Simulation summary

According to ωB97M-V/C-PCM//B3LYP-D4, the wet-etch step in which aqueous HF<sub>2</sub>⁻ breaks the Zr-O bond of the ZrO<sub>2</sub> cluster model Zr(OH)<sub>3</sub>-OZr(OH)<sub>3</sub> (extra explicit waters: 4, etchant: 1 M, path: new group binds to the metal first) (remark: this method missed its lab check; includes the metal's uptake of water; the metal may hold too few waters; forms with a further bridge, which can be much lower, were left out) has a relative Gibbs energy of the post-reaction complex (25 °C, separated reactants as zero) of -204.0 kJ/mol.
According to LC-ωPBE-D3(BJ)/SMD//B3LYP-D4, the aqueous cleavage of the Ge-Ge bond of Ge(OH)F2-GeH3 (a cluster model of germanium) by OH⁻ (3 further explicit waters, etchant at 1 mol/L, associative path) (remark: this method missed its lab check) has a relative Gibbs energy of the post-reaction complex (25 °C, separated reactants as zero) of -58.4 kJ/mol.
At the r²SCAN-D4/SMD//B3LYP-D4 level, the aqueous cleavage of the Ge-Ge bond of Ge(GeH3)(OH)F-GeH3 (a cluster model of germanium) by OH⁻ (3 further explicit waters, etchant at 1 mol/L, associative path) (remark: this method missed its lab check) shows a relative Gibbs energy of the post-reaction complex (25 °C, separated reactants as zero) of -23.4 kJ/mol.
At the PBE0-D3(BJ)/SMD//B3LYP-D4 level, the aqueous cleavage of the Si-O bond of Si(OH)3-OB(OH)2 (a cluster model of borosilicate glass) by H3PO4 with H3O⁺ (3 further explicit waters, etchant at 1 mol/L, its parts already together, associative path) (remark: this method missed its lab check) shows a relative Gibbs energy of the post-reaction complex (25 °C, separated reactants as zero) of 15.8 kJ/mol.
At the PBE0-D3(BJ)/SMD//B3LYP-D4 level, the aqueous cleavage of the Si-P bond of SiH2(OH)-PH2 (a cluster model of phosphorus-doped silicon) by water (helped by NH3) (3 additional explicit water molecules, 1 M etchant, associative mechanism) (remark: this method missed its lab check) shows a relative Gibbs energy of the post-reaction complex (25 °C, separated reactants as zero) of -50.4 kJ/mol.
According to PBE0-D3(BJ)/SMD//B3LYP-D4, the wet-etch step in which aqueous OH⁻ breaks the Ge-Si bond of the SiGe cluster model Ge(SiH<sub>3</sub>)(OH)<sub>2</sub>-SiH<sub>3</sub> (1 extra explicit H2O, 1 M etchant, associative mechanism) (remark: this method missed its lab check; with so few waters the separated reactants lie too high, so the etchant seems too reactive) has a relative Gibbs energy of the post-reaction complex (25 °C, separated reactants as zero) of -21.5 kJ/mol.
According to ωB97M-V/SMD//B3LYP-D4, the aqueous cleavage of the Ti-O bond of Ti(OH)2F-OTi(OH)3 (a cluster model of TiO2) by F⁻ (3 further explicit waters, etchant at 1 mol/L, a path on which the metal first binds the new group) (remark: this method missed its lab check; includes the metal's uptake of water; the metal may hold too few waters; forms with a further bridge, which can be much lower, were left out) has a relative Gibbs energy of the post-reaction complex (25 °C, separated reactants as zero) of -10.0 kJ/mol.
According to LC-ωPBE-D3(BJ)/SMD//B3LYP-D4, Si–N bond cleavage by aqueous NH<sub>2</sub>O⁻ in the silicon nitride cluster model Si(NH<sub>2</sub>)<sub>3</sub>-N(SiH<sub>3</sub>)<sub>2</sub> (3 additional explicit water molecules, 1 M etchant, associative mechanism) (remark: this method missed its lab check) has a relative Gibbs energy of the post-reaction complex (25 °C, separated reactants as zero) of -10.3 kJ/mol.
According to LC-ωPBE-D3(BJ)/SMD//B3LYP-D4, In–O bond cleavage by HF in the indium silicate cluster model In(OH)<sub>2</sub>(H<sub>2</sub>O)-OSi(OH)<sub>3</sub> in aqueous solution (extra explicit waters: 3, etchant: 1 M, path: new group binds to the metal first) (remark: this method missed its lab check; includes the metal's uptake of water; the metal may hold too few waters; forms with a further bridge, which can be much lower, were left out) has a relative Gibbs energy of the post-reaction complex (25 °C, separated reactants as zero) of -40.0 kJ/mol.
At the r²SCAN-D4/SMD//B3LYP-D4 level, Si–Ge bond cleavage in SiH<sub>3</sub>-GeH<sub>3</sub> (a cluster model of SiGe) by aqueous F⁻ in the presence of NH<sub>4</sub>⁺ (3 extra explicit H2O, [preassociated etchant] = 1 M, associative mechanism) (remark: this method missed its lab check) shows a relative Gibbs energy of the post-reaction complex (25 °C, separated reactants as zero) of -13.4 kJ/mol.
According to r²SCAN-D4/SMD//B3LYP-D4, acid hydrolysis of the Si–N bond in the silicon nitride cluster model Si(NH<sub>2</sub>)<sub>3</sub>-NH<sub>2</sub> by H<sub>3</sub>O⁺ in aqueous solution (1 extra explicit H2O, 1 M etchant, associative mechanism) (remark: this method missed its lab check; with so few waters the separated reactants lie too high, so the etchant seems too reactive) has a relative Gibbs energy of the post-reaction complex (25 °C, separated reactants as zero) of -167.1 kJ/mol.
At the PBE0-D3(BJ)/SMD//B3LYP-D4 level, F⁻-induced rupture of the Si–Si bond in the model silicon cluster SiH(SiH<sub>3</sub>)(OH)-SiH<sub>3</sub> in water with NH<sub>4</sub>⁺ present (3 extra explicit H2O, [preassociated etchant] = 1 M, associative mechanism) (remark: this method missed its lab check) shows a relative Gibbs energy of the post-reaction complex (25 °C, separated reactants as zero) of -55.0 kJ/mol.
At the ωB97M-V/SMD//B3LYP-D4 level, acid hydrolysis of the Si–O bond in the SiO<sub>2</sub> cluster model SiF<sub>3</sub>-OSi(OH)<sub>3</sub> by aqueous H<sub>3</sub>O⁺ (1 extra explicit H2O, 1 M etchant, associative mechanism) (remark: this method missed its lab check; with so few waters the separated reactants lie too high, so the etchant seems too reactive) shows a relative Gibbs energy of the post-reaction complex (25 °C, separated reactants as zero) of 54.9 kJ/mol.
According to ωB97M-V/SMD//B3LYP-D4, the H<sub>3</sub>O⁺-assisted aqueous reaction of HF with the low-k SiOCH model cluster Si(CH<sub>3</sub>)(OH)<sub>2</sub>-OH that breaks the Si–O bond (3 extra explicit H2O, [preassociated etchant] = 1 M, associative mechanism) (remark: this method missed its lab check) has a relative Gibbs energy of the post-reaction complex (25 °C, separated reactants as zero) of -12.1 kJ/mol.
According to ωB97M-V/C-PCM//B3LYP-D4, acid hydrolysis of the Si–O bond in the SiGe cluster model SiH(GeH<sub>3</sub>)<sub>2</sub>-OH by aqueous H<sub>3</sub>O⁺ (3 additional explicit water molecules, 1 M etchant, associative mechanism) (remark: this method missed its lab check; a structure keeps a stray imaginary mode; probably too high, as the hydronium must stay beside the bond) has a relative Gibbs energy of the post-reaction complex (25 °C, separated reactants as zero) of 38.2 kJ/mol.
According to DLPNO-CCSD(T)/CBS//B3LYP-D4 plus ωB97M-V/SMD solvation, Si–N bond cleavage by HF<sub>2</sub>⁻ at SiF<sub>2</sub>-NH in the SiF<sub>2</sub>NH(SiH<sub>2</sub>NH) ring (silicon nitride cluster model) in aqueous solution (3 additional explicit water molecules, 1 M etchant, associative mechanism) (remark: this method missed its lab check) has a relative Gibbs energy of the post-reaction complex (25 °C, separated reactants as zero) of -154.7 kJ/mol.
According to PBE0-D3(BJ)/SMD//B3LYP-D4, the aqueous AlCl2(H2O)-AsH2 + H3PO4 reaction (Al–As cleavage, AlAs cluster model) (3 additional explicit waters, etchant concentration 1 mol/L, via initial coordination of the entering group to the metal) (remark: this method missed its lab check; includes the metal's uptake of water; the metal may hold too few waters) has a relative Gibbs energy of the post-reaction complex (25 °C, separated reactants as zero) of -97.3 kJ/mol.
According to ωB97M-V/SMD//B3LYP-D4, the aqueous cleavage of the Si-O bond of Si(OH)F2-OSiH3 (a cluster model of SiO2) by OH⁻ (6 further explicit waters, etchant at 1 mol/L, associative path) (remark: this method missed its lab check) has a relative Gibbs energy of the post-reaction complex (25 °C, separated reactants as zero) of -34.9 kJ/mol.
At the PBE0-D3(BJ)/SMD//B3LYP-D4 level, Si–N bond cleavage by aqueous HF<sub>2</sub>⁻ in the silicon nitride cluster model Si(NH<sub>2</sub>)<sub>2</sub>(OH)-NHSiH<sub>3</sub> (4 additional explicit water molecules, 1 M etchant, associative mechanism) (remark: this method missed its lab check) shows a relative Gibbs energy of the post-reaction complex (25 °C, separated reactants as zero) of -26.3 kJ/mol.
At the PBE0-D3(BJ)/SMD//B3LYP-D4 level, the aqueous cleavage of the Si-O bond of SiF3-OSiF3 (a cluster model of SiO2) by H3PO4 (3 further explicit waters, etchant at 1 mol/L, associative path) (remark: this method missed its lab check) shows a relative Gibbs energy of the post-reaction complex (25 °C, separated reactants as zero) of 19.8 kJ/mol.
According to LC-ωPBE-D3(BJ)/SMD//B3LYP-D4, the cleavage of the Ge–O bond by H<sub>3</sub>PO<sub>4</sub> in water for the Ge(OGeH<sub>3</sub>)<sub>2</sub>(OH)-OGeH<sub>3</sub> cluster model of GeO<sub>2</sub> (3 additional explicit water molecules, 1 M etchant, associative mechanism) (remark: this method missed its lab check) has a relative Gibbs energy of the post-reaction complex (25 °C, separated reactants as zero) of 16.4 kJ/mol.